First-principles data

Calculations on triclinic Cs8PbMg3(SeO4)8·24H2O (space group P-1, triclinic) with r2SCAN yield a net magnetic moment μ of 0.0 μ_B/atom.